Simulation summary

AgCu6 in R-3m, No. 166 | LDA | average DOS within approximately ±0.2 eV of the Fermi level 0.291 states/eV per atom
Au2F8Sn in P-1, No. 2 | r2SCAN+D3(BJ) | calculated VBM–CBM gap 1.81 eV
O4SrW in I41/amd, No. 141, on the lattice of BaWO4 | r²SCAN | calculated min. direct gap 4.942 eV
Cu3Mo3Pt2 in R32, No. 155 | WC | average DOS within approximately ±0.2 eV of the Fermi level 0.548 states/eV per atom
Heusler Co2MnSi | PBEsol+SOC | average DOS within approximately ±0.2 eV of the Fermi level 0.299 states/eV per atom | max. atomic spin moment m_s 2.933 Bohr magnetons | highest atom-resolved orbital moment m_L in absolute value 0.027 Bohr magnetons; vs measured: ordered moment 3.6 μB (L21, for Mn)
B2 MnPd in Pm-3m, No. 221, +2.4% biaxial strain in the (001) plane, other dimensions held | OFR2 (remark: not the ground state; doubtful) | strain energy per atom 7.984 meV/atom
CdGeI4 in C2/m, No. 12, at 8 GPa | r2SCAN+rVV10 | a-axis lattice constant 14.39 Å | b-axis length 3.993 Å | length of lattice vector c 6.811 Å | mass density 6.633 g/cc | mean NN distance 2.881 Å | d_min(I–first shell) 2.874 Å
HgMg5SSe5 in R3, No. 146 | r²SCAN | cell volume per atom 26.1 Å³/atom
MgPbSnTe3 in P3m1, No. 156, +1.5% uniaxial strain along [0001] | r2SCANh | calculated min. direct gap 1.167 eV
ScSi2 in Cmcm, +1.5% shear strain between [010] and [100] | vdW-DF2 | average DOS within approximately ±0.2 eV of the Fermi level 0.400 states/eV per atom
HfMoCN in P3m1 | PET-OMat-S (machine-learned potential) | Voigt–Reuss–Hill shear modulus 139.2 GPa | isotropic Young's modulus in the Voigt–Reuss–Hill (VRH) scheme 356.2 GPa | c11 449.4 GPa | c12 148.0 GPa | c13 163.4 GPa | c33 605.1 GPa
Al2As5Ga3 in Imm2, No. 44 | PET-OMat-S+D3(BJ) (machine-learned potential) | ΔH_f -0.34 eV/atom
AgSr2Tl in P21/m, No. 11, on the lattice of Sr2AgAl | PET-OMat-S (machine-learned potential) (remark: doubtful: it relaxed to a cell whose proportions differ from the given one's by over 8%) | Voigt–Reuss–Hill shear modulus 10.97 GPa | isotropic Young's modulus in the Voigt–Reuss–Hill (VRH) scheme 29.49 GPa | polycrystalline Poisson's ratio ν (Hill average) 0.344 | longitudinal wave velocity of the polycrystalline aggregate 2.752 km s⁻¹ | speed of sound (shear waves, polycrystal) 1.343 km s⁻¹ | Debye temperature from elastic wave velocities 139.7 K
CdSiAs2 in Amm2 | r²SCAN | cell volume per atom 24.8 Å³/atom
HfSnPt2Te8 in C2/m | rev-vdW-DF2 | cell volume per atom 28.0 Å³/atom
Ba2CuO3 in Immm, No. 71 | r²SCAN | a-axis lattice constant 3.798 Å | b-axis length 4.116 Å | length of lattice vector c 13.07 Å | mass density 6.279 g/cc | mean NN distance 2.199 Å | d_min(Cu–first shell) 1.922 Å